ordered Cd0.2Zn0.8Se0.8Te0.2 in R3m, biaxially strained by +1.6% in the (11-20) plane, cell otherwise fixed by SevenNet-l3i5 (machine-learned potential) -> minimum optical phonon frequency ω_min at the Γ point (imaginary modes negative) 26.95 cm-1
hexagonal CsVCl3 in P63/mmc by hybrid DFT (HSE06) (remark: not the ground state) -> minimum optical phonon frequency ω_min at the Γ point (imaginary modes negative) 27.26 cm-1